First-principles data

PBE0-D3(BJ)/SMD//B3LYP-D4 run on Al–Sb bond cleavage in Al(OH)2(H2O)-SbH2 (a cluster model of AlSb) by HF in aqueous solution, 3 added explicit waters, c(etchant) = 1 mol/L, via initial addition of the new group to the metal (remark: this method missed its lab check; includes the metal's uptake of water; the metal may hold too few waters) finished: Gibbs energy of the second intermediate relative to the separated reactants (with the bond broken and a new group other than water on the metal, 25 °C) = -41.5 kJ/mol, Gibbs energy of the third transition state relative to the separated reactants (H transfer, 25 °C) = -34.8 kJ/mol
ωB97M-V/SMD//B3LYP-D4 run on the aqueous cleavage of the Si-O bond of SiF3-OSiH3 (a cluster model of SiO2) by acid hydrolysis with H3O⁺, 1 further explicit water, etchant at 1 mol/L, associative path (remark: this method missed its lab check; a structure keeps a stray imaginary mode; with so few waters the separated reactants lie too high, so the etchant seems too reactive) finished: Gibbs energy of the second intermediate relative to the separated reactants (adduct, 25 °C) = 77.1 kJ/mol
ωB97M-V/C-PCM//B3LYP-D4 run on aqueous cleavage of the Si-O bond of SiH-O at a corner of the cage Si4O6, whose other corners bear H (a cluster model of hydrogen silsesquioxane) by water (helped by H3PO4), 3 additional explicit water molecules, 1 M etchant, associative mechanism (remark: this method missed its lab check) finished: Gibbs energy of the second intermediate relative to the separated reactants (adduct, 25 °C) = 43.5 kJ/mol
ωB97M-V/SMD//B3LYP-D4 run on cleavage of the Si–N bond of the silicon nitride cluster model Si(NHSiH3)2(NH2)-NHSiH3 by HF in aqueous solution, 3 additional explicit water molecules, 1 M etchant, associative mechanism (remark: this method missed its lab check) finished: Gibbs energy of the second intermediate relative to the separated reactants (adduct, 25 °C) = 27.4 kJ/mol, Gibbs energy of the third transition state relative to the separated reactants (H transfer, 25 °C) = 31.9 kJ/mol, Gibbs energy of the third intermediate relative to the separated reactants (adduct, 25 °C) = -9.0 kJ/mol